Relaxed structures from a DFT study of a recoiling O atom in InGaZnO4; layered, Ga/Zn-ordered structure, axes b < a < c, bonded to 2 Ga and 2 Zn, 182-atom cell at 0 K, 40° from pointing at a bonded neighbour, on a line that passes 0.6 Å from the O atom 3.2 Å ahead

They can include metastable forms, forms that only their symmetry keeps from distorting, and reference structures, such as a clean host or a free molecule. Many lattices were held, and may come from another functional. Learned potentials proposed many of the starting structures, and made any amorphous part.

A supercell after a recoil (26 Ga, 26 In, 104 O and 26 Zn atoms), relaxed in r2SCAN:
182
Lattice="-9.5233 -3.3002 -8.601 7.7656 -6.6004 -8.5974 3.7603 -9.9006 8.5998" pbc="T T T"
Zn -0.789 -9.852 -15.908
O -3.75 -8.195 -14.055
O -0.833 -9.867 -13.934
In -2.778 -9.877 -13.024
In 0.129 -14.799 -12.904
In 0.131 -11.51 -12.903
In 0.139 -8.21 -12.919
O -1.882 -8.203 -11.957
O 1.117 -13.162 -11.908
O 1.118 -9.876 -11.927
O -4.612 -6.538 -11.855
O -1.82 -11.472 -11.781
O 3.947 -8.193 -11.752
Ga -1.834 -8.255 -10.116
Zn 1.069 -16.466 -9.918
Zn 1.065 -13.2 -9.928
Zn 1.04 -9.926 -9.912
Zn -4.657 -6.563 -9.867
Zn 1.02 -6.64 -9.935
Ga -1.806 -11.507 -9.839
Ga 3.933 -11.484 -9.805
O -0.065 -8.344 -9.82
Ga 3.92 -8.182 -9.805
Ga -7.549 -4.905 -9.792
O 3.027 -13.14 -9.606
O 0.032 -11.577 -9.553
O -2.694 -9.815 -9.556
O 3.005 -9.842 -9.615
O 3.029 -6.527 -9.612
O 0.036 -14.83 -9.517
O -5.704 -8.202 -9.525
O 5.786 -8.182 -9.496
O -2.642 -6.669 -9.502
O -5.683 -4.914 -9.506
O 0.82 -7.204 -7.978
O -1.808 -14.792 -7.66
O 3.976 -14.774 -7.665
O -1.814 -11.488 -7.659
O 3.954 -8.21 -7.653
O -7.525 -4.908 -7.67
O 0.978 -13.183 -7.556
O 3.939 -11.462 -7.643
O 0.881 -9.931 -7.574
O 6.747 -9.856 -7.571
O -4.711 -9.83 -7.561
O -4.715 -6.567 -7.572
O -1.813 -4.944 -7.627
O 0.991 -16.439 -7.54
O 6.742 -6.553 -7.537
Ga 0.047 -14.81 -7.371
Ga -5.668 -8.198 -7.363
Ga 5.817 -8.212 -7.382
Ga -5.664 -4.919 -7.365
Zn 2.966 -16.432 -7.312
Zn -2.813 -13.134 -7.275
Zn 2.948 -13.126 -7.277
Ga 0.032 -11.575 -7.342
Ga 5.797 -11.488 -7.346
Zn 2.854 -9.815 -7.274
Zn -2.684 -9.71 -7.302
Zn -2.706 -6.708 -7.29
Ga 0.007 -4.715 -7.294
Ga -0.347 -8.498 -7.235
Zn 3.139 -6.515 -7.191
O 1.197 -6.149 -7.072
O 0.034 -14.783 -5.419
O 5.821 -14.793 -5.41
O 0.048 -11.522 -5.39
O 5.805 -11.499 -5.406
O -5.696 -8.2 -5.426
O 0.027 -8.215 -5.365
O 5.793 -8.234 -5.435
O -5.685 -4.918 -5.436
O 2.93 -16.437 -5.327
O -2.854 -13.151 -5.281
O 2.892 -13.157 -5.282
O -2.832 -9.827 -5.294
O 2.886 -9.845 -5.278
O 8.661 -9.848 -5.298
O -2.815 -6.581 -5.311
O -0.001 -4.775 -5.34
O -2.85 -3.24 -5.28
O 2.981 -6.552 -5.211
In 0.991 -16.432 -4.406
In 1.007 -6.521 -4.352
In 6.774 -16.442 -4.281
In -1.876 -14.798 -4.263
In 3.887 -14.802 -4.293
In 1.006 -13.159 -4.254
In 6.763 -13.145 -4.277
In -1.874 -11.501 -4.281
In 3.876 -11.502 -4.286
In 6.765 -9.852 -4.277
In -4.744 -9.841 -4.298
In -4.741 -6.552 -4.316
In -4.752 -3.251 -4.298
In 1.003 -9.855 -4.247
In -1.873 -8.198 -4.2
In 3.884 -8.21 -4.227
In -1.885 -4.883 -4.246
In 3.903 -4.891 -4.207
In 1.001 -3.215 -4.215
O 4.859 -16.455 -3.301
O -0.895 -13.156 -3.262
O 4.852 -13.156 -3.272
O 4.863 -9.861 -3.272
O -6.651 -9.842 -3.298
O 4.924 -6.556 -3.255
O -0.875 -6.527 -3.271
O 7.727 -14.79 -3.164
O 7.721 -11.495 -3.164
O -0.898 -9.869 -3.248
O -3.815 -8.19 -3.151
O -3.811 -4.907 -3.162
O -0.919 -3.207 -3.232
O 1.956 -14.852 -3.132
O -3.799 -11.487 -3.148
O 1.952 -11.511 -3.14
O 1.938 -8.186 -3.143
O 1.952 -4.9 -3.144
Zn -0.912 -13.154 -1.281
Zn 4.817 -13.156 -1.276
Zn -0.928 -9.842 -1.263
Zn 4.817 -9.843 -1.286
Zn 4.848 -6.551 -1.273
Zn -0.941 -6.527 -1.281
Zn -0.954 -3.242 -1.262
Ga 1.985 -14.846 -1.189
Ga 7.711 -14.791 -1.219
Ga -3.792 -11.495 -1.201
Ga 1.964 -11.512 -1.196
Ga 7.702 -11.503 -1.218
Ga -3.813 -8.186 -1.204
Ga 1.947 -8.188 -1.202
Ga 1.96 -4.9 -1.204
O -4.718 -13.15 -1
O 1.069 -13.186 -0.995
O 6.788 -13.145 -1.028
O 1.051 -9.853 -0.991
O -4.724 -9.845 -1.008
O 6.792 -9.846 -1.029
O 1.032 -6.539 -0.979
O 1.039 -3.249 -1.013
O 9.58 -14.801 -0.914
O -1.936 -11.505 -0.906
O 3.81 -11.489 -0.914
O -1.954 -8.188 -0.929
O 3.808 -8.182 -0.911
O -1.982 -4.893 -0.909
O 3.833 -14.824 -0.829
O 7.756 -14.747 0.918
O -3.78 -11.49 0.936
O 1.997 -4.883 0.947
O -1.012 -13.149 1.042
O 1.968 -11.51 0.961
O -1.021 -9.833 1.035
O 4.739 -9.812 1.048
O 1.979 -8.181 0.957
O -1.036 -6.532 1.043
O 4.747 -13.046 1.069
Ga 9.602 -14.785 1.212
Ga -1.922 -11.495 1.245
Ga -1.941 -8.186 1.249
Ga 3.838 -8.158 1.248
Zn 0.951 -13.17 1.338
Ga 3.814 -11.431 1.291
Zn 0.958 -9.842 1.321
Zn 0.948 -6.516 1.313
Zn 0.959 -3.237 1.319
Zn 6.717 -13.145 1.369
O -1.932 -11.49 3.177
O 3.813 -11.461 3.225
O 3.825 -8.178 3.187
O 0.909 -9.843 3.307
O 0.898 -6.539 3.299
O 6.669 -13.154 3.353
In 1.878 -11.483 4.335
In 4.771 -9.827 4.331
In 1.886 -8.186 4.298
O 2.864 -9.822 5.325
O 5.73 -11.479 5.469
Zn 2.826 -9.854 7.299
